RPBE gives NiSi2(111)/TiN(111) coincidence interface with Si and Ti terminations respectively, C on a Si site (solute coverage 1 atom per 0.88 nm², 7:12 coincidence cell, 10.9° rotation, TiN strained -2.8% and -2.8%) (remark: not checked against measurements; an idealized interface, with no sites tried inside the TiN) a segregation energy from its most stable form, off the lattice sites beside an empty Si site, in bulk NiSi2 (negative if bound) (most stable site) of -1.98 eV.